DFT results

When a neutral Ni vacancy (site 1 of 4) in Sc3Ni7P4 (space group C2/m) (28-atom cell, from the pure elements) is calculated with DFT-PBEsol, the E_f is 1.6 eV. When a neutral Cu vacancy (8-fold site) in MgCu5 (space group P6/mmm) (36-atom cell, Cu-rich) is calculated with DFT-r2SCAN, the E_f is 1.0 eV. When neutral V_Cr in tetragonal Cr2Ir9Ni (space group #123) (48-atom supercell, elemental reference states) is calculated with DFT-r2SCAN (remark: doubtful), the E_f is 3.2 eV. We ran r2SCAN+D3(BJ)-ATM on neutral V_Pd (site 2 of 3) in tetragonal Ba2SrPd4Sn3 (space group #115) (30-atom supercell, elemental reference states) (remark: doubtful: it includes the strain energy of another functional's geometry) and found that its E_f is 1.3 eV.